Crystal & System & Method & Remark & O-N bond length [angstrom] & Harmonic frequency of the defect's highest localized mode with the host clamped [1/cm] & Bader charge on that O atom [e] & Bader charge on that N atom [e] \\
\hline
nitrogen incorporated in place of oxygen in an amorphous oxide of In, Ga and Zn in the atomic ratio 1:2:1 & charge +1, as N bonded to an O, with O bonded to Ga at 1.89 Å, Zn at 2.39 Å, In at 2.61 Å, and N bonded to Ga at 1.94 Å, Zn at 2.05 Å, In at 2.10 Å & r2SCAN meta-GGA & a learned potential made the glass & 1.521 & 801 & -0.90 & -0.92 \\
N on O's site in amorphous In-Ga oxide (In:Ga = 2:1) & charge +1, as N bonded to an O, with O bonded to In at 2.22 Å, In at 2.50 Å, and N bonded to Ga at 2.05 Å, In at 2.16 Å, In at 2.32 Å & r2SCAN meta-GGA & a learned potential made the glass & 1.515 & 755 & -0.87 & -0.89 \\
nitrogen incorporated in place of oxygen in an amorphous oxide of In, Ga and Zn in the atomic ratio 5:1:3 & charge +1, as N bonded to an O, with O bonded to In at 2.22 Å, In at 2.26 Å, Zn at 2.37 Å, and N bonded to Ga at 1.87 Å, Zn at 1.93 Å, In at 2.24 Å & r2SCAN meta-GGA & a learned potential made the glass & 1.533 & 780 & -0.90 & -0.93 \\
N-for-O substitution in amorphous Ga-Zn oxide with 1 Ga to every 5 Zn & charge +1, as N bonded to an O, with O bonded to Zn at 1.99 Å, Zn at 2.07 Å, Zn at 2.11 Å, and N bonded to Zn at 1.92 Å, Zn at 1.93 Å, Zn at 2.04 Å & r2SCAN meta-GGA & a learned potential made the glass & 1.550 & 717 & -0.90 & -0.85 \\
N_O defect in amorphous InGaZnO4 with a low mass density of 5.24 g cm⁻³ & charge +1, as N bonded to an O, with O bonded to Ga at 1.87 Å, In at 2.18 Å, and N bonded to Zn at 1.92 Å, In at 2.10 Å, Zn at 2.11 Å & r2SCAN meta-GGA & a learned potential made the glass; the holes would rather be in the valence band & 1.505 & 822 & -0.91 & -0.85 \\
one N atom replacing one O atom in a-In2O3 & charge +1, as N bonded to an O, with O bonded to In at 2.12 Å, In at 2.31 Å, In at 2.46 Å, and N bonded to In at 2.18 Å, In at 2.21 Å, In at 2.31 Å & r2SCAN meta-GGA & a learned potential made the glass & 1.525 & 764 & -0.90 & -0.85 \\
N on O's site in amorphous In-Ga oxide (In:Ga = 1:2) & charge +1, as N bonded to an O, with O bonded to Ga at 1.88 Å, and N bonded to Ga at 1.90 Å, In at 2.21 Å, In at 2.22 Å & r2SCAN meta-GGA & a learned potential made the glass; the holes would rather be in the valence band & 1.509 & 793 & -0.87 & -0.88 \\
nitrogen incorporated in place of oxygen in an amorphous oxide of In, Ga and Zn in the atomic ratio 3:2:1 & charge +1, as N bonded to an O, with O bonded to In at 2.23 Å, In at 2.31 Å, In at 2.54 Å, and N bonded to In at 2.07 Å, In at 2.12 Å, In at 2.15 Å & r2SCAN meta-GGA & a learned potential made the glass & 1.494 & 827 & -0.89 & -0.88 \\
nitrogen incorporated in place of oxygen in an amorphous oxide of In, Ga and Zn in the atomic ratio 2:1:1 & charge +1, as N bonded to an O, with O bonded to In at 2.11 Å, In at 2.37 Å, and N bonded to In at 2.14 Å, In at 2.17 Å, In at 2.21 Å & r2SCAN meta-GGA & a learned potential made the glass & 1.500 & 774 & -0.87 & -0.86 \\
N-for-O substitution in amorphous In-Zn oxide with 1 In to every 1 Zn & charge +1, as N bonded to an O, with O bonded to In at 2.14 Å, In at 2.60 Å, and N bonded to Zn at 2.02 Å, Zn at 2.08 Å, In at 2.14 Å & r2SCAN meta-GGA & a learned potential made the glass & 1.564 & 668 & -0.91 & -0.89 \\
one N atom replacing one O atom in a-Ga2O3 & charge +1, as N bonded to an O, with O bonded to Ga at 1.91 Å, Ga at 1.96 Å, and N bonded to Ga at 1.83 Å, Ga at 1.86 Å & r2SCAN meta-GGA & a learned potential made the glass & 1.480 & 896 & -0.92 & -0.89 \\
N on O's site in amorphous In-Zn oxide (In:Zn = 5:1) & charge +1, as N bonded to an O, with O bonded to In at 2.18 Å, Zn at 2.21 Å, In at 2.32 Å, and N bonded to In at 2.09 Å, In at 2.14 Å, In at 2.17 Å & r2SCAN meta-GGA & a learned potential made the glass & 1.502 & 815 & -0.90 & -0.85 \\
nitrogen incorporated in place of oxygen in an amorphous oxide of In, Ga and Zn in the atomic ratio 2:2:1 & charge +1, as N bonded to an O, with O bonded to In at 2.14 Å, In at 2.37 Å, and N bonded to Ga at 1.95 Å, In at 2.11 Å, In at 2.18 Å & r2SCAN meta-GGA & a learned potential made the glass & 1.499 & 819 & -0.83 & -0.90 \\
nitrogen incorporated in place of oxygen in an amorphous oxide of In, Ga and Zn in the atomic ratio 2:1:3 & charge +1, as N bonded to an O, with O bonded to Zn at 1.96 Å, Ga at 2.08 Å, and N bonded to In at 2.10 Å, In at 2.23 Å, In at 2.29 Å & r2SCAN meta-GGA & a learned potential made the glass & 1.523 & 775 & -0.89 & -0.88 \\
N-for-O substitution in amorphous Ga-Zn oxide with 5 Ga to every 1 Zn & charge +1, as N bonded to an O, with O bonded to Ga at 2.00 Å, Ga at 2.13 Å, and N bonded to Ga at 1.94 Å, Ga at 1.94 Å, Ga at 1.95 Å & r2SCAN meta-GGA & a learned potential made the glass & 1.504 & 849 & -0.90 & -0.94 \\
N on O's site in amorphous In-Ga-Zn oxide (In:Ga:Zn = 1:1:4) & charge +1, as N bonded to an O, with O bonded to Zn at 1.89 Å, In at 2.17 Å, and N bonded to Zn at 1.93 Å, Zn at 2.00 Å, Zn at 2.02 Å, Zn at 2.49 Å & r2SCAN meta-GGA & a learned potential made the glass & 1.533 & 754 & -0.89 & -0.87 \\